{"formula": "GaBr2I", "sg": "P-1, #2", "xc": "rVV10", "mh* (harmonic average over directions) [mₑ]": 0.779, "shear modulus (VRH average) [GPa]": 5.84, "polycrystalline Young's modulus (Hill) [GPa]": 15.11, "Hill-averaged Poisson ratio": 0.293}
{"formula": "InGa2TeSe2", "sg": "P3m1, #156", "case": "+1.2% biaxial strain parallel to (0001)", "xc": "r²SCAN+D3(BJ)", "remark": "without LO-TO splitting", "top zone-centre optical mode [1/cm]": 288}
{"formula": "LaAu2ZnGa", "sg": "F222, #22", "xc": "mBEEF", "volume [Å³/atom]": 20.7}
{"formula": "Pt4Pd6LiCu", "sg": "I4/mmm", "xc": "r2SCAN meta-GGA", "calculated band gap [eV]": 0.00}